DFT results

Compound & Space group & Case & lab value & Theory & Remark & Specific surface energy [J m-2] \\
\hline
scheelite-type CaZnF$_{4}$ & - & (001) facet, 5.6 Å thick & - & LDA & doubtful: it includes the strain energy of another functional's geometry & 0.7 \\
zinc-blende GaAs & - & (110) facet, 4.0 Å thick & surface energy = 0.86 J/m² (zinc-blende, (110) face) & LDA & doubtful: it includes the strain energy of another functional's geometry & 0.7 \\
WMoSi4 & Cmme & (110) surface, 7.8 Å film & - & PET-OMAD-S (machine-learned potential) & - & 2.7 \\
Ag2CuIn & P3m1 & (11-20) surface, 6.0 Å film & - & PBE & doubtful: it includes the strain energy of another functional's geometry & 0.5 \\
BSbO$_{4}$ & I4$_{1}$/amd, no. 141 & (110) facet, 8.9 Å thick & - & MACE-MPA-0 (machine-learned potential) & - & 0.9 \\
rock-salt PbS & Fm-3m, no. 225 & (001) facet, 8.8 Å thick & - & PBE & doubtful: it includes the strain energy of another functional's geometry & 0.3 \\
intermetallic Co$_{6}$Cu & R-3m, no. 166 & (11-20) facet, 4.9 Å thick & - & SevenNet-l3i5 (machine-learned potential) & - & 2.5 \\
alpha-Sr$_{2}$VO$_{4}$ & - & (001) facet, 6.3 Å thick & - & r2SCAN+rVV10 & doubtful: it includes the strain energy of another functional's geometry & 0.9 \\
rubidium potassium chloride (RbKCl$_{2}$) & P4/mmm, no. 123 & (110) facet, 16.4 Å thick & - & PBE & - & 0.1 \\
In & P63/mmc & (0001) surface, 5.4 Å film & In (I4/mmm): mean surface energy = 0.674 J/m² (high temperature, near melting point) & LDA & - & 0.5 \\
Cd$_{5}$S$_{4}$Se & R3m, no. 160 & (11-20) facet, 6.2 Å thick & - & PBEsol & - & 0.4 \\
In3PAsSb & Imm2 & (010) surface, 6.6 Å film & - & r2SCAN & - & 0.6 \\
ReSTe & F-43m & (001) surface, 15.0 Å film & - & r2SCAN+SOC & doubtful: it includes the strain energy of another functional's geometry & 0.5 \\
gamma''-FeN & - & (110) facet, 5.9 Å thick & - & SevenNet-0 (machine-learned potential) & - & 1.1 \\
hafnium titanium silicide (HfTiSi$_{2}$) & Pmc2$_{1}$, no. 26 & (010) facet, 10.2 Å thick & - & RPBE & doubtful: it includes the strain energy of another functional's geometry & 2.2 \\
sinoite (Si$_{2}$N$_{2}$O) & - & (010) facet, 5.5 Å thick & - & MACE-MPA-0 (machine-learned potential) & - & 1.9 \\
manganese titanium antimonide (MnTiSb$_{2}$) & P-3m1, no. 164 & (11-20) facet, 4.0 Å thick & - & LDA & doubtful: it includes the strain energy of another functional's geometry & 1.1 \\
Ti$_{2}$Pt$_{2}$GeSi & R3m, no. 160 & (11-20) facet, 8.3 Å thick & - & MACE-MPA-0+D3(BJ) (machine-learned potential) & - & 2.3 \\
In$_{3}$AlGaN$_{2}$As$_{3}$ & Cm, no. 8 & (010) facet, 3.9 Å thick & - & PBE & - & 0.3 \\
cerussite (PbCO$_{3}$) & - & (010) facet, 7.9 Å thick & - & SCAN & doubtful: it includes the strain energy of another functional's geometry & 0.4 \\
L1₁-ordered PtCu & - & (10-10) facet, 3.9 Å thick & - & MACE-MPA-0 (machine-learned potential) & - & 1.7 \\
wurtzite BN & - & (11-20) facet, 11.5 Å thick & - & WC & doubtful: it includes the strain energy of another functional's geometry & 2.8 \\
intermetallic Fe$_{2}$Co$_{5}$ & C2/m, no. 12 & (100) facet, 4.1 Å thick & - & EAM (force field) & - & 2.0 \\
rhombohedral Bi & R-3m, no. 166 & (11-20) facet, 9.1 Å thick & Bi (phase not stated): mean surface energy = 0.5 J/m² (513 K) & MACE-MPA-0 (machine-learned potential) & - & 0.3 \\